DFT results

compound  space group  system  theory  remark  result
Ni₄RuSi₁₀  #166  Ge_Si defect (site 4 of 5), 3.33% Ge doping  HISS  -  density of states within about 0.4 eV of the Fermi energy 0.168 states/eV per atom
Au₄GaLa₂Si₃  #115  neutral V_La defect, vs. pure elements, 30 atoms/cell  hybrid DFT (HSE06)  doubtful: it includes the strain energy of another functional's geometry  ΔEf 4.88 eV
CaSSeY(112̄0) surface  #160  7.9 Å thick film  HISS  doubtful: it includes the strain energy of another functional's geometry  E_surf 1.05 J/m²
B₂Ba₂O₆Sr(100) surface  #12  8.5 Å thick film  HISS+SOC  -  calculated minimum vertical band gap 4.777 eV
Au2Cu3In  P-62m  (10-10) surface, 17.0 Å film  optPBE-vdW  doubtful: the cells may differ in a second way, such as a distortion that only some of them made, so their differences needn't come from the stated change  density of states within about 0.2 eV of the Fermi energy 0.287 states/eV per atom
InNi₃(100) surface  #139  3.8 Å thick film  BEEF-vdW  doubtful: it includes the strain energy of another functional's geometry  E_surf 1.40 J/m²
Cl₂CuLi₄N  #71  -  EV93  -  one-third of the trace of the high-frequency dielectric tensor 3.942; n∞ (orientational average) 1.985
Li2Ag2TiS4  I-42m  Sb substituting for Ti, 1 in 4  DFT (PBEsol)  -  ΔE_sub 5.58 eV